PET-OMat-S (machine-learned potential) gives Mg(i)^{0} in cubic Mg2Sn (24-atom cell, Sn-rich) a formation energy of 0.88 eV.
DFT (PBE) predicts that V(Li)^{0} (next to 3 Ge, 4 Hg, 4 Li and 3 Mg) in Li4MgHg2Ge (R3m, rhombohedral) (32-atom cell, from the pure elements) (remark: doubtful: it includes the strain energy of another functional's geometry) has a formation energy of 0.87 eV.
DFT (PBE) gives a neutral Al vacancy (next to 6 Al, 2 Cu, 3 Mo and 1 Ta) in TaMo2Cu2Al6 (Cm) (33-atom cell, from the pure elements) a formation energy of 2.20 eV.
MACE-MPA-0 (machine-learned potential) predicts that Te(Zn)^{0} in ZnTe (I-4m2, tetragonal) (under -1.2% of biaxial strain in the (001) plane, 32-atom cell, Zn-rich) has a formation energy of 3.60 eV.
PET-OMAD-S (machine-learned potential) gives V(P)^{0} (next to 1 Al and 3 Ga) in Ga3Al2InN3P3 (P31m, trigonal) (36-atom cell, from the pure elements) a formation energy of 0.94 eV.
SevenNet-l3i5 (machine-learned potential) gives Li(Ag)^{0} in Li3Ag (Fm-3m, cubic) (32-atom cell, Li-rich) a formation energy of 0.19 eV.
PET-MAD-S 1.6 (machine-learned potential) gives V(Cd)^{0} (next to 3 Se and 1 Te) in Cd2SeTe (P3m1, trigonal) (36-atom cell, from the pure elements) a formation energy of 2.77 eV.
MACE-MPA-0 (machine-learned potential) predicts that V(Li)^{0} (site 2 of 2) in Li2TaNbO6 (R3, rhombohedral) (40-atom cell, from the pure elements) has a formation energy of 4.09 eV.
MACE-MPA-0 (machine-learned potential) predicts that V(S)^{0} in SnPtSSe3 (P3m1, trigonal) (24-atom cell, from the pure elements) (remark: doubtful: it includes the strain energy of another functional's geometry) has a formation energy of 1.11 eV.
PET-MAD-S 1.6 (machine-learned potential) gives V(W)^{0} in TaWTiN3 (P3, trigonal) (36-atom cell, from the pure elements) a formation energy of 2.05 eV.
DFT (PBEsol) predicts that V(Co)^{0} in CoNiSi4 (P4/mmm, tetragonal) (under -2% of biaxial strain in the (001) plane, 24-atom cell, from the pure elements) has a formation energy of 3.09 eV.
optB88-vdW predicts that H(i)^{0} in Na5Cl4Br (R-3m, rhombohedral) (30-atom cell, from the pure elements) (remark: doubtful: it includes the strain energy of another functional's geometry) has a formation energy of 2.50 eV.